Formula & Symmetry & Theory & Result \\
\hline
Ta5W & P4/mmm & HSEsol & density of states within about 0.2 eV of the Fermi level 0.904 states/eV per atom \\
LiSmS2 & R-3m & LDA+U & density of states within about 0.2 eV of the Fermi level 0.968 states/eV per atom; mean Fermi velocity 1.465 10⁵ m/s; spin polarisation near the Fermi level 83.74 %; largest spin moment on one atom 5.276 μB \\